[PBEsol ΔSCF on r2SCAN+rVV10 geometries] clean Si(100)-p(2×2) surface with asymmetric dimers, C atom (bonded to 3 H and N; one of 6 alike) of intact adsorbed ZrCp(NMe2)3, 0.85 nm⁻² coverage (remark: its lab check passed, but had no case like this; partly dissociated, with a bond stretched by over 18%): C 1s BE (vs. E_vac of the adsorbate-free surface, one-point calibration to experiment) = 291.17 eV
[ωB97M-V//r2SCAN+rVV10] surface-fluorinated monoclinic ZrO₂(1̄11) (F coverage: 18.0 atoms/nm²), reaction Zr* + 4 F* + Si(CH3)3(OCH3)(g) → Zr vacancy + ZrF3(OCH3)(g) + SiF(CH3)3(g) at a top Zr atom (originally bonded to already come out onto the surface, 6.4 Å from its site, and has 6 F), surface: rebuilt, cell area: 1.33 nm² (remark: r2SCAN+rVV10 missed its lab check on which materials etch; the surface has many rebuilt forms, and lower ones may exist; the surface is metastable, as it has a lower form): total reaction energy per atom removed = 2.37 eV